First-principles data

| compound | symmetry | case | theory | remark | result |
|---|---|---|---|---|---|
| wurtzite GaN | - | Rh incorporated on the Ga sublattice (Rh_Ga), charge 0, spin 1, about C3v symmetry, nucleus: Rh with 4 N at 1.99 to 2.07 Å, part of the defect and with the most spin | hybrid DFT (HSE06) | transition-metal guests' couplings missed their lab check; the orbital term is left out, and may be large | isotropic ¹⁰³Rh hyperfine coupling a 42.6 MHz; anisotropic ¹⁰³Rh hyperfine constant b (A∥ = a + 2b) 16.6 MHz |
| amorphous SiOCN with 11% H (modelled as Si40O40N18C10H14) | - | reaction Si-C + HBr → Si-Br + H-C of one molecule with one Si-C bond, at one 1.98 Å bond picked for a low transition state and for a low product, with the attacked Si bonded to 2 O, 1 N and 1 C, and the leaving C to 2 H and 2 Si at angles of 97°, 109° and 140° to the bond | transition-state theory on r2SCAN+rVV10 | not checked against measurements; the glass is a bond-switching model; may be several orders of magnitude too high; no tunnelling or back reaction | log10 of the rate constant in s⁻¹ from the pre-reaction complex at 25 °C -5.1; log10 of the reaction rate per bond in s⁻¹ at 25 °C, in equilibrium with the gas at 1 bar -5.1 |
| amorphous phase of GeO2 | - | reaction Ge-O + CH3OH → Ge-OCH3 + H-O of one molecule with one Ge-O bond, breaking one 1.77 Å bond, chosen for its low saddle-point energy, between an attacked Ge with 4 O ligands and a leaving O linking 2 Ge at an angle of 124° | r2SCAN on r2SCAN+rVV10 geometries | the same calculation in r2SCAN+rVV10 missed its lab check on reaction energies; a learned potential made the glass | net reaction energy E_rxn (reference: molecule in vacuum and empty glass matrix, negative values favorable) -0.33 eV |
| HfZrO4 | Pc, no. 7 | vacancy–Mg defect pair (V_O–Mg_Hf), polar orthorhombic phase, Hf and Zr in alternate (001) planes, charge +1, spin 1/2, on the O site with 2 Hf and 1 Zr at a mean 2.11 Å, about C1 symmetry, nucleus: O with 1 Mg at 2.06 Å, 2 Zr at 2.10 to 2.23 Å and 1 Hf at 2.21 Å, 2.84 Å from the atom with the most spin | r2SCAN on HSE06 geometries | this charge is never the stable one | ¹⁷O nuclear quadrupole coupling e²Qq/h 1.12 MHz; site spin magnetisation (Voronoi-cell integration) 0.027 electrons |
| interstitial O near the interface of HfO2/SiO2 on Si(110) | - | 0.7 Å into the amorphous SiO2 from interface 1, the upper (110) face of Si against SiO2, bonded to 2 Si at charge 0, bonded to 2 Si at charge -2 | hybrid DFT (HSE06) | one site in one model; its rebonding leaves an atom further out short of a bond; the defect moves or rebonds away from this site; its depth differs with its charge; this method missed its lab check | effective correlation energy U (negative for negative-U behavior), charge state -1 -2.96 eV |
| wurtzite AlN | P63mc | Re on Al's site, net spin 0 μB at charge +4 and 1 μB at charge +3 | DD-r2SCAN | an unsure charge correction | mass-weighted lattice relaxation ΔQ between the +4 and +3 charge states 1.20 amu^½ Å; largest shift in atomic position between the relaxed +4 and +3 charge states 0.07 angstrom |
| diamond-cubic Ge | Fd-3m | Co on Ge's site, at the measured lattice, charge 0, spin 1/2, about C3v symmetry, nucleus: Ge with 4 Ge at 2.44 to 2.45 Å, 4.01 Å from the atom with the most spin, mean of 3 alike | DD-PBE0 on HSE06 geometries | may be spin-contaminated; the isotropic part lacks core polarization | isotropic component of the germanium-73 hyperfine tensor -17.2 MHz; ⁷³Ge anisotropic hf coupling A_aniso (A∥ = A_iso + 2A_aniso) -0.97 MHz |
| the reaction RuCp2* → Ru(cyclo[CCHCHCHCH])(Cp)* + H* on Al-terminated RuAl(100) precovered with 2.5 (Cp) per nm² | - | 1.61 nm² cell | rev-vdW-DF2 | the saddle has no imaginary mode on a rigid slab; the barrier may be too low, as DFT didn't follow the whole path; DFT didn't follow the whole path | C–H distance in the transition state, breaking bond 2.16 angstrom; net charge on the adsorbate at the saddle point (Bader partitioning) -0.28 e; ZPVE correction to the forward barrier height -0.15 eV |